Calculated properties

Formula, Space group, System, Functional, Remark, Result
ordered Mg0.2Cd0.4Hg0.4Te(11-20) slab, "R3m, rhombohedral", 9.2 Å slab, GGA-PBEsol, -, theoretical VBM–CBM gap 1.17 eV
ordered Sc4CNSe0.5S1.5, "C2/m, monoclinic", -, PET-OMAD-S (machine-learned potential), -, Voigt–Reuss–Hill shear modulus 98.99 GPa; VRH Young's modulus 237.5 GPa; largest normal-mode wavenumber at the simulation cell's Brillouin-zone center 536.4 cm⁻¹; ΔE_mix vs. P2/m Sc4CNSe2 and P2/m Sc4CNS2 7.005 meV per atom; Voigt-Reuss-Hill Poisson ratio ν_VRH 0.200; longitudinal wave velocity of the polycrystalline aggregate 7.944 km s⁻¹
CaMgPSbSr, "Cmc2_1, orthorhombic", -, HSE, -, theoretical widest gap in the density of states around EF 1.466 eV; theoretical energy of the lowest unoccupied state relative to the highest occupied state 1.466 eV
ordered In0.2Ga0.4Al0.4P, "I-4m2, tetragonal", "V_P^{0} center (next to 2 Al and 2 Ga), 30-atom cell, chemical potentials of the pure elements", r²SCAN, -, E_form 4.26 eV
Li2Ba2SbBi, P-6m2, "(11-20) surface, 12.3 Å film", GGA-PBEsol, -, EA 2.83 eV
N2NbY, "P6_3/mmc, hexagonal", -, GGA-PBEsol, -, softest optical mode frequency at q = 0 (negative if unstable) 117.4 cm⁻¹
CHfSZr, "P-3m1, trigonal", "C_i^{0} center, supercell size: 32 atoms", rev-vdW-DF2, -, density of states within about 0.4 eV of the Fermi energy 0.253 states/eV per atom
Cu3Ga2Y(10-10) slab, "P6_3/mmc, hexagonal", 10.6 Å slab, HSE, -, theoretical VBM–CBM gap 0.00 eV
ordered Ta0.75Nb0.25Sn2, "P422, tetragonal", -, HSE, -, E_form -0.05 eV atom⁻¹
Ti2VPd8, C2/m, "(100) surface, 13.1 Å film", OFR2, -, density of states within about 0.2 eV of the Fermi energy 0.756 states/eV per atom
CuHfPd(100) slab, "I4mm, tetragonal", 8.4 Å slab, HSE, -, theoretical VBM–CBM gap 0.00 eV
Ca2SnO4 (calcium orthostannate), "Pbam, orthorhombic", "Nb_Sn center, 1 in every 4 substituted", r²SCAN, -, total spin magnetic moment of the cell 1 Bohr magnetons
AlAu2Zr(110) slab, "Fm-3m, cubic", 7.0 Å slab, r²SCAN, -, density of states within about 0.2 eV of the Fermi energy 0.709 states/eV per atom
FeIr4Ru4(101) slab, "I4/mmm, tetragonal", 10.2 Å slab, HSE, doubtful: it includes the strain energy of another functional's geometry, specific surface energy 3.23 J m⁻²
AlRh3, "P4/mbm, tetragonal", "V_Rh^{0} center (13-fold site), supercell size: 32 atoms", r²SCAN, -, average displacement of first-nearest-neighbor atoms away from the defect site -0.037 Å; largest host-atom relaxation distance 0.099 Å
Al3Cu2Ti5, "P-1, triclinic", "V_Cu^{0} center, supercell size: 30 atoms", HSE, -, density of states within about 0.4 eV of the Fermi energy 0.663 states/eV per atom
Y2BiO2, I4/mmm, "Ta substituting for Bi, 1 in 5", GGA-PBEsol, -, substitution energy E_sub 4.82 eV
ordered W0.75Mo0.25(100) slab, "I4/mmm, tetragonal", 11.1 Å slab, HSE12s, doubtful: it includes the strain energy of another functional's geometry, specific surface energy 3.76 J m⁻²
Br4CaLi2, "C2/m, monoclinic", -, GGA-PBEsol, -, orientationally averaged effective hole mass (harmonic average) 1.028 m0; Voigt–Reuss–Hill shear modulus 4.41 GPa; VRH Young's modulus 11.21 GPa; Voigt-Reuss-Hill Poisson ratio ν_VRH 0.272
RaS3Sr2, "P-3m1, trigonal", "V_Ra^{0} center, supercell size: 24 atoms", DSH, "doubtful: the run may have ended in a false, metastable or unconverged electronic or spin state", theoretical widest gap in the density of states around EF 3.449 eV; theoretical energy of the lowest unoccupied state relative to the highest occupied state 0.000 eV
Br2CaHg(11-20) slab, "R-3m, rhombohedral", 10.4 Å slab, GGA-PBEsol, -, EA 2.55 eV
AlZr4, "I4/m, tetragonal", -, r²SCAN, -, density of states within about 0.2 eV of the Fermi energy 1.191 states/eV per atom
HfIn5Lu2, "Cmmm, orthorhombic", -, HSE12+SOC, -, theoretical VBM–CBM gap 0.00 eV
Al6As5Sb, "P3m1, trigonal", "V_As^{0} center (site 2 of 5), supercell size: 48 atoms", r²SCAN, "doubtful: the moment doesn't fit the electron count, so bands are partly filled on this k-mesh", total spin magnetic moment of the cell 0.778 Bohr magnetons; largest atomic spin magnetic moment 0.064 Bohr magnetons
BiGa2Sb, "P-4m2, tetragonal", "Sb_Bi^{0} center, supercell size: 32 atoms", HSE, -, theoretical energy of the lowest unoccupied state relative to the highest occupied state 0.000 eV
BGa2Mg3Ru3, "P31m, trigonal", "Pb_Mg center, 1 in every 9 substituted", HSE, -, substitution energy E_sub 1.38 eV
GaPt5Zn4, "P4/mmm, tetragonal", -, r²SCAN, -, density of states within about 0.2 eV of the Fermi energy 0.216 states/eV per atom
TiNi4, I4/m, "(110) surface, 4.0 Å film", GGA-PBEsol, "doubtful: the average over energy may be far from the value at the Fermi level itself, and can even change the other way", density of states within about 0.2 eV of the Fermi energy 1.476 states/eV per atom
BaPSc, "P4/nmm, tetragonal", "V_Sc^{0} center, supercell size: 24 atoms", HSE, -, density of states within about 0.4 eV of the Fermi energy 0.665 states/eV per atom
ordered CoPtNi2Si0.5Ge1.5, "I4mm, tetragonal", -, GGA-PBEsol, -, E_form -0.37 eV atom⁻¹
AgF8La2(010) slab, "C2/m, monoclinic", 11.3 Å slab, r²SCAN, -, specific surface energy 0.46 J m⁻²
ZnBi2F12, P-1, "sheet, 1 layer", BEEF-vdW, -, ionization potential (IP) 10.89 eV